Simulation summary

Crystal, Symmetry, Theory, Result
La-Au-Al compound La3Au3Al, C2/m, r2SCAN, lanthanum 5d occupation number per atom 2.2; La 5d-band center vs. E_F (occupied states) -2.12 eV; lanthanum 4f occupation number per atom 0.2; La 4f-band center vs. E_F (occupied states) -1.96 eV; gold 5d occupation number per atom 9.5; Au 5d-band center vs. E_F (occupied states) -5.08 eV
Pa-Pt-Al compound PaPt2Al, P63/mmc, r2SCAN, aluminum 3p occupation number per atom 2.1; Al 3p-band center vs. E_F (occupied states) -3.55 eV